Calculated properties

r2SCAN+rVV10 gives a C atom (bonded to 3 H and Si; one of 3 alike) of intact adsorbed SiMe3(NMe2) on F-terminated amorphous HfO2 (6.7 F nm⁻²) (adsorption density 0.84 nm⁻²) (remark: one small patch, and a learned potential made the glass; the surface is metastable, as it has a lower form) a bond length C-H of 1.09 Å, a bond length C-Si of 1.87 Å and a height above the adsorbate-free surface's top heavy atom of 1.8 Å.